compound	case	functional	remark	result
an O vacancy near the interface of SiO2 on relaxed Si0.25Ge0.75(001)	3.1 Å into the amorphous SiO2 from interface 1, at a site bonded to 2 Si	r2SCAN	one site in one model; not converged with the cell's size; the same calculation in HSE06 missed its lab check	effective Hubbard correlation energy U of the defect at charge +1 -1.80 eV
substitutional N on the O site in amorphous Ga-Zn-O (Ga:Zn = 2:1)	O site, d(Ga–O) = 1.83, 1.84 Å and d(Zn–O) = 2.02 Å in the defect-free cell	HSE06	a learned potential made the glass; not checked against measurements, and a related check on crystals missed; a single hole may be bound too weakly; one site in one model	effective U parameter (correlation energy) 1.21 eV
interstitial O at the interface between SiO2 and Si0.75Ge0.25(001) strained to the Si lattice	1.7 Å into the Si0.75Ge0.25 from interface 1, 3 Si neighbours at charge +2, 2 Si at charge 0	r2SCAN	one site in one model; its rebonding leaves an atom further out short of a bond; the same calculation in HSE06 missed its lab check	effective Hubbard correlation energy U of the defect at charge +1 -1.35 eV
missing O atom near the interface of amorphous ZrO2 with amorphous SiO2	interface 2, depth 3.0 Å into a-ZrO2, 4 zirconium neighbors	TASK	one site in one model; a lower structure may be missing; the same calculation in HSE06 missed its lab check	effective Hubbard correlation energy U of the defect at charge +1 -0.68 eV
Si on C's site near the interface of nitrided SiO2 on the polar faces of 4H-SiC	3.1 Å into the 4H-SiC from interface 2, the C face, (000-1), of 4H-SiC against nitrided SiO2, at a site bonded to 4 Si	HSE06	one site in one model; includes a wider rearrangement of the stack; not converged with the cell's size; a broken-symmetry spin state; this method missed its lab check	effective Hubbard correlation energy U of the defect at charge +3 0.07 eV; effective Hubbard correlation energy U of the defect at charge +2 -0.19 eV
P vacancy point defect near the junction of GaAs(001) and In0.5Ga0.5P lattice-coherent with it in the plane	3.5 Å into In0.5Ga0.5P from interface no. 1, site having 2 Ga and 2 In atoms as bonding partners	r2SCAN	one site in one model; includes a wider rearrangement of the stack; the same calculation in HSE06 missed its lab check	effective Hubbard correlation energy U of the defect at charge -1 0.43 eV
near-interface As_Si in the SiO2/Si3N4 system	at a depth of 1.1 Å in amorphous SiO2 from interface 2, with 1 N and 3 O nearest neighbors	TASK	one site in one model; the same calculation in HSE06 missed its lab check	effective Hubbard correlation energy U of the defect at charge 0 0.32 eV
interstitial H near the interface of SiO2 on Si0.5Ge0.5(001) strained to Si	5.4 Å into the amorphous SiO2 from interface 1, bonded to 1 O at charge +1, bonded to 1 Si at charge -1	r2SCAN	one site in one model; its depth differs with its charge; the same calculation in HSE06 missed its lab check	effective Hubbard correlation energy U of the defect at charge 0 -0.99 eV
interstitial O near the interface of amorphous HfO2 on amorphous In3GaZn2O8	0.5 Å into the amorphous In3GaZn2O8 from interface 2, bonded to 1 Hf + 1 O + 2 Zn at charge 0, bonded to 2 Hf + 1 Zn at charge -2	HSE06	one site in one model; includes a wider rearrangement of the stack; the defect moves or rebonds away from this site; this method missed its lab check	effective Hubbard correlation energy U of the defect at charge -1 -1.18 eV
gallium vacancy near the interface of Si3N4 with the two polar faces of Al0.25Ga0.75N	interface 2: N-polar Al0.25Ga0.75N(000-1) against Si3N4, site 3.9 Å into Al0.25Ga0.75N with 4 N neighbours	HISS	one site in one model; a nearby site is lower; a lower state of another sort isn't counted; the same calculation in HSE06 missed its lab check	effective Hubbard correlation energy U of the defect at charge 0 0.63 eV
H interstitial near the amorphous ZrO2/amorphous Al2O3 interface	amorphous ZrO2 layer, 5.8 Å away from interface 2, bonded to 1 oxygen when the charge is +1 and to 2 zirconium when it is -1	HISS	one site in one model; the H stays a proton, with its electrons on the stack's own atoms; its depth differs with its charge; the same calculation in HSE06 missed its lab check	effective Hubbard correlation energy U of the defect at charge 0 -2.35 eV
Ga vacancy point defect near the junction of GaN(0001) and Al0.5Ga0.5N lattice-coherent with it in the plane	Ga-polar (0001) GaN/Al0.5Ga0.5N interface 1, 4.1 Å into the Al0.5Ga0.5N, site with 4 N bonds	r2SCAN	one site in one model; a broken-symmetry spin state; the same calculation in HSE06 missed its lab check	effective Hubbard correlation energy U of the defect at charge 0 0.92 eV
interstitial H near the interface of amorphous Al2O3 on β-Ga2O3(-201)	0.2 Å into the β-Ga2O3 from interface 1, bonded to 1 O at charge +1, bonded to 3 Al at charge -1	r2SCAN	one site in one model; includes a wider rearrangement of the stack; not converged with the cell's size; the same calculation in HSE06 missed its lab check	effective Hubbard correlation energy U of the defect at charge 0 -2.77 eV
Mo vacancy near the interface of amorphous HfO2 on monolayer MoS2	3.0 Å from interface 1 on the monolayer MoS2 side, 6-fold S-coordinated site	HISS	one site in one model; includes a wider rearrangement of the stack; the carrier is trapped on other atoms nearby; not converged with the cell's size; the same calculation in HSE06 missed its lab check	effective Hubbard correlation energy U of the defect at charge +3 0.77 eV; effective Hubbard correlation energy U of the defect at charge +2 0.09 eV; effective Hubbard correlation energy U of the defect at charge +1 0.46 eV; effective Hubbard correlation energy U of the defect at charge 0 0.44 eV; effective Hubbard correlation energy U of the defect at charge -1 -0.19 eV
Zn on Si's site near the interface of pseudomorphic Si0.75Ge0.25 on Si(001)	2.0 Å into the Si from interface 1, at a site bonded to 4 Si	TASK	one site in one model; the same calculation in HSE06 missed its lab check	effective Hubbard correlation energy U of the defect at charge -1 0.32 eV
an Al vacancy near the interface of pseudomorphic Al0.25Ga0.75N on GaN(0001)	6.1 Å into the Al0.25Ga0.75N from interface 2, the N face, (000-1), of GaN against Al0.25Ga0.75N, at a site bonded to 4 N	HSE06	one site in one model; a broken-symmetry spin state; this method missed its lab check	effective Hubbard correlation energy U of the defect at charge 0 0.71 eV